Calculations on a Dy/AlSb (001) Schottky contact with r2SCAN with HSE06 band edges (remark: this method failed a lab check: a barrier's change between two contacts on one III–V crystal; this method failed a lab check: a barrier's change between two nitrides or other such compounds on Si or Ge; 4f levels left out) yield an n-type barrier height of 0.42 eV and a p-type barrier height of 1.16 eV.